Q: What does r2SCAN meta-GGA give for tetragonal Cs2MoOF5 in I4mm, no. 107?
A: The wavenumber of the lowest-lying optical phonon at the Brillouin zone centre (negative if imaginary) is 55.73 cm-1.

Task: estimate the r2SCAN meta-GGA result for monoclinic Na2H2SSe in Pm, no. 6.
Answer: wavenumber of the lowest-lying optical phonon at the Brillouin zone centre (negative if imaginary) 67.43 cm-1, mean clamped-ion dielectric constant 3.311 and long-wavelength index of refraction (isotropic average) 1.820

Task: estimate the MACE-MPA-0 (machine-learned potential) result for TaPt in Pmma (-1% uniaxial strain along [001]).
Answer: wavenumber of the lowest-lying optical phonon at the Brillouin zone centre (negative if imaginary) 38.77 cm-1

Q: What does r2SCAN meta-GGA give for cubic TaIrGe in F-43m, no. 216 (+2% biaxial (110) strain at constant perpendicular cell length)?
A: The wavenumber of the lowest-lying optical phonon at the Brillouin zone centre (negative if imaginary) is 163.7 cm-1, the mean clamped-ion dielectric constant is 16.88 and the long-wavelength index of refraction (isotropic average) is 4.108.

Q: What does CHGNet 0.3.0 (machine-learned potential) give for hexagonal LaPdSn in P-62m, no. 189 (+4.5% [11-20] uniaxial strain)?
A: The wavenumber of the lowest-lying optical phonon at the Brillouin zone centre (negative if imaginary) is 31.56 cm-1.

Task: estimate the SevenNet-l3i5 (machine-learned potential) result for orthorhombic MgZrNi2 in Amm2, no. 38.
Answer: wavenumber of the lowest-lying optical phonon at the Brillouin zone centre (negative if imaginary) 124.6 cm-1

Task: estimate the r2SCAN meta-GGA result for trigonal Co2In2Ge in P-3m1, no. 164.
Answer: wavenumber of the lowest-lying optical phonon at the Brillouin zone centre (negative if imaginary) 133.9 cm-1

Q: What does r2SCAN+D3(BJ) give for hexagonal BaHOCl in P6_3mc, no. 186 (in the unit cell of BaHOBr)?
A: The wavenumber of the lowest-lying optical phonon at the Brillouin zone centre (negative if imaginary) is 26.50 cm-1, the mean clamped-ion dielectric constant is 2.568, the long-wavelength index of refraction (isotropic average) is 1.603 and the birefringence Δn (ne − no) is -0.027.

Q: What does HSE06 hybrid DFT give for hexagonal LuCuSi in P6_3mc, no. 186?
A: The wavenumber of the lowest-lying optical phonon at the Brillouin zone centre (negative if imaginary) is 101.8 cm-1.

Q: What does MACE-MPA-0 (machine-learned potential) give for orthorhombic MgScTiCSn in Pmmm, no. 47 (+0.75% [010] uniaxial strain)?
A: The wavenumber of the lowest-lying optical phonon at the Brillouin zone centre (negative if imaginary) is 100.7 cm-1.

Task: estimate the GFN1-xTB (tight binding) result for In6P5As in P-4m2.
Answer: wavenumber of the lowest-lying optical phonon at the Brillouin zone centre (negative if imaginary) 31.47 cm-1

Q: What does HSE06 hybrid DFT give for tetragonal BeCu2Cl4 in I-42m, no. 121 (P = 16 GPa)?
A: The wavenumber of the lowest-lying optical phonon at the Brillouin zone centre (negative if imaginary) is 53.89 cm-1.

Q: What does DFT-LDA give for tetragonal ZnPbP2 in I-42d, no. 122 (ε_biax = +2% in the (001) plane)?
A: The wavenumber of the lowest-lying optical phonon at the Brillouin zone centre (negative if imaginary) is 65.35 cm-1.

Q: What does PET-OMAD-S (machine-learned potential) give for monoclinic TiMoC in Cm, no. 8?
A: The wavenumber of the lowest-lying optical phonon at the Brillouin zone centre (negative if imaginary) is 140.7 cm-1.

Task: estimate the PET-OMat-S (machine-learned potential) result for Fe4AsP in Imma (remark: not the ground state).
Answer: wavenumber of the lowest-lying optical phonon at the Brillouin zone centre (negative if imaginary) 89.26 cm-1

Q: What does r2SCAN+D3(BJ)-ATM give for rhombohedral Ba2CuO2F in R-3m, no. 166 (ε_biax = +2% in the (0001) plane)?
A: The wavenumber of the lowest-lying optical phonon at the Brillouin zone centre (negative if imaginary) is 56.45 cm-1, the mean clamped-ion dielectric constant is 3.531, the long-wavelength index of refraction (isotropic average) is 1.879 and the birefringence Δn (ne − no) is -0.119.

Q: What does r2SCAN meta-GGA give for tetragonal Hf2RhAu3 in P4mm, no. 99 (+1% [110] uniaxial strain)?
A: The wavenumber of the lowest-lying optical phonon at the Brillouin zone centre (negative if imaginary) is 64.90 cm-1.

Q: What does DFT (PBEsol) give for trigonal ordered In0.5Ga0.5Sb0.5As0.5 in P3m1, no. 156?
A: The wavenumber of the lowest-lying optical phonon at the Brillouin zone centre (negative if imaginary) is 24.47 cm-1.

Task: estimate the DFT (PBEsol) result for AgCuGa2O4 in P-6m2.
Answer: wavenumber of the lowest-lying optical phonon at the Brillouin zone centre (negative if imaginary) 44.86 cm-1

Q: What does PET-MAD-S 1.6 (machine-learned potential) give for tetragonal AgInSn in P4_2/mmc, no. 131?
A: The wavenumber of the lowest-lying optical phonon at the Brillouin zone centre (negative if imaginary) is 42.64 cm-1.

Q: What does HSE12s give for tetragonal Ta2Pd in P4/nmm, no. 129 (P = 2 GPa)?
A: The wavenumber of the lowest-lying optical phonon at the Brillouin zone centre (negative if imaginary) is 83.68 cm-1.

Task: estimate the Stillinger-Weber (force field) result for monoclinic Cd3SSeTe in Cm, no. 8.
Answer: wavenumber of the lowest-lying optical phonon at the Brillouin zone centre (negative if imaginary) 77.50 cm-1

Task: estimate the DFT (PBEsol) result for trigonal TiWC in P31m, no. 157.
Answer: wavenumber of the lowest-lying optical phonon at the Brillouin zone centre (negative if imaginary) 142.3 cm-1, e-ph resistivity at 300 K (I ∥ ab) 53.72 uOhm cm, ρc (phonon-limited, 300 K) 83.06 uOhm cm, electron-phonon coupling strength λ 0.372 and electron mean free path at 300 K 4.022 nm

Q: What does DFT (PBEsol) give for TiAu5 in Cmmm (at 10 GPa)?
A: The wavenumber of the lowest-lying optical phonon at the Brillouin zone centre (negative if imaginary) is 70.45 cm-1.

Task: estimate the DFT (PBEsol) result for TaIrPtNi in Pmmm.
Answer: wavenumber of the lowest-lying optical phonon at the Brillouin zone centre (negative if imaginary) 85.84 cm-1

Task: estimate the HSE06 hybrid DFT result for tetragonal Sr4GeS5 in I4, no. 79 (P = 4 GPa).
Answer: wavenumber of the lowest-lying optical phonon at the Brillouin zone centre (negative if imaginary) 46.63 cm-1

Q: What does DFT (PBEsol) give for hexagonal MoNb2N3 in P6_3/mmc, no. 194?
A: The wavenumber of the lowest-lying optical phonon at the Brillouin zone centre (negative if imaginary) is 75.40 cm-1, the e-ph resistivity at 300 K (I ∥ ab) is 21.76 uOhm cm, the ρc (phonon-limited, 300 K) is 123.3 uOhm cm, the electron-phonon coupling strength λ is 0.429 and the electron mean free path at 300 K is 6.379 nm.

Q: What does PET-MAD-S 1.6 (machine-learned potential) give for ScPo in P63/mmc?
A: The wavenumber of the lowest-lying optical phonon at the Brillouin zone centre (negative if imaginary) is 87.40 cm-1.

Q: What does HSE06 hybrid DFT give for tetragonal CuAu2AsS4 in I-42m, no. 121?
A: The wavenumber of the lowest-lying optical phonon at the Brillouin zone centre (negative if imaginary) is -48.43 cm-1.

Q: What does DFT (PBEsol) give for MoNi in Pmma?
A: The wavenumber of the lowest-lying optical phonon at the Brillouin zone centre (negative if imaginary) is 69.44 cm-1.

Q: What does DFT (PBEsol) give for tetragonal CaAu2In in P4/mmm, no. 123?
A: The wavenumber of the lowest-lying optical phonon at the Brillouin zone centre (negative if imaginary) is 34.09 cm-1.

Task: estimate the PET-MAD-S 1.6 (machine-learned potential) result for tetragonal BaAuZnGa2 in I-4m2, no. 119.
Answer: wavenumber of the lowest-lying optical phonon at the Brillouin zone centre (negative if imaginary) 39.95 cm-1